LaPdBi2 (No. 12), magnesium on the bismuth site (4-fold site), substitution level 1/16; BEEF-vdW; DOS near EF (about ±0.4 eV) 0.552 states/eV per atom
Ba3FeBi2O9 (P-3m1), neutral O interstitial, 30-atom cell; DFT-PBEsol; DOS near EF (about ±0.4 eV) 0.218 states/eV per atom; spin polarization near EF -47.98 %; total spin moment ms of the cell 6.03 μB; largest atomic spin magnetic moment 2.472 μB